Calculated properties

r²SCAN predicts that MgZrAgZn intermetallic [#216] has a position of the reflectivity dip of 560 nm and a reflectance at the local minimum of the reflection spectrum of 49 %.

r²SCAN predicts that calcium cerium titanium phosphide (Ca3Ce2TiP6) [#12] has an electron DOS mass mde of 1.1 m0, a conduction-band effective DOS at 300 K of 2.8e+19 cm⁻³, an energy offset of the second conduction band from the first of 0.10 eV, a mh* of 0.92 m0, a density of states effective mass of holes of 1.5 m0 and a hole effective density of states (Nv) at 300 K of 4.5e+19 cm⁻³.

r²SCAN predicts that Cu3Ag intermetallic [#15] has a plasma frequency ωp of 8.27 eV, a square root of the mean-square Fermi velocity of 11.0 ×10⁵ m/s, an interconnect figure of merit ρλ of 8.20 ×10⁻¹⁶ Ω m², a lowest free-carrier plasma energy of 7.81 eV, a largest principal value of ωp of 8.59 eV and a resistivity × MFP along the best axis of 7.65 ×10⁻¹⁶ Ω m².

r2SCAN+rVV10 gives potassium sodium bromide (KNaBr2) [#166] an electron effective mass m* of 0.36 m0.

r²SCAN gives Ni3Ir [C2/m] a NN Ni–Ni separation of 2.50 Å and a shortest Ni–Ir bond length of 2.53 Å.

r²SCAN predicts that calcium lanthanum nickel phosphide (CaLaNi2P2) [#164] has a shear modulus μ of 51.4 GPa, a tensile modulus of 132 GPa, a negative ratio of transverse to axial strain of 0.28, a density of 5.38 g/cm^3, a hydrostatic bulk modulus of 98.5 GPa and a universal elastic anisotropy (AU) of 0.22.

r2SCAN+rVV10 predicts that C6H6N4NiS2 [#19] has a magnetization M of 0.11 Bohr magnetons per atom.

r²SCAN predicts that CaZn intermetallic [#62] has a bulk resistivity times mean free path along the axis where the product is largest of 23.1 ×10⁻¹⁶ Ω m².

r²SCAN predicts that GdAuIn intermetallic [#189] has a bulk resistivity times mean free path along the axis where the product is largest of 61.6 ×10⁻¹⁶ Ω m².

r²SCAN gives yttrium nickel germanide (Y3Ni6Ge2) [#229] an interstitial electron count per f.u. of 0.24.

r²SCAN gives CsCl-type BeCu a volume-normalized absorption cross section of a small nanosphere in water (400–700 nm) of 54 μm²/μm³ and a volume-normalized absorption cross section of a small nanosphere in water (700–1350 nm) of 0.39 μm²/μm³.

r²SCAN predicts that SnTi4ON2 [#187] has a shear modulus μ of 104 GPa, a tensile modulus of 264 GPa, a negative ratio of transverse to axial strain of 0.27, a density of 6.12 g/cm^3, a hydrostatic bulk modulus of 191 GPa and a universal elastic anisotropy (AU) of 0.01.